First-principles data

Crystal & Case & Functional & Remark & Hf 4f7/2 binding energy (referenced to the vacuum level of the adsorbate-free surface, calibrated to one measured line) [eV] \\
\hline
hydroxylated monoclinic HfO2(-111), with 2.3 terminal OH and 2.3 bridging OH per nm² & Hf atom (in C9H24HfN3; bonded to 3 N, and to 2 O of the surface) of the adsorbed product of the step O-H* + Hf(NEtMe)4 → O-Hf(NEtMe)3* + HNEtMe, coverage 0.76 per nm² & r²SCAN ΔSCF on r²SCAN+rVV10 geometries & its lab check passed, but had no case like this; its calibration, in a metal, may not carry over; the product may have lower forms; less sure for a transition metal in a compound & 20.63 \\